Simulation summary

Formula  Space group  Case  Theory  Remark  Result
B19 MgCd  -  r2SCAN structure, axes b < a < c  r2SCAN + SOC  -  ballistic conductance per unit area across the (001) plane 0.516 ×10¹⁵ S/m²; ballistic conductance per unit area across the (100) plane 0.544 ×10¹⁵ S/m²; ballistic conductance per unit area across the (010) plane 0.621 ×10¹⁵ S/m²; ballistic conductance per unit area across the (110) plane 0.618 ×10¹⁵ S/m²; ballistic conductance per unit area across the (101) plane 0.531 ×10¹⁵ S/m²; ballistic conductance per unit area across the (011) plane 0.587 ×10¹⁵ S/m²
MgAu₂Ga  #194  -  RPBE  not checked against measurements  ballistic conductance per unit area across the (0001) plane 0.319 ×10¹⁵ S/m²; ballistic conductance per unit area across the (101̄0) plane 0.594 ×10¹⁵ S/m²; ballistic conductance per unit area across the (112̄0) plane 0.571 ×10¹⁵ S/m²; ballistic conductance per unit area across the (101̄1) plane 0.562 ×10¹⁵ S/m²; average Sharvin conductance per unit area over all plane orientations 0.509 ×10¹⁵ S/m²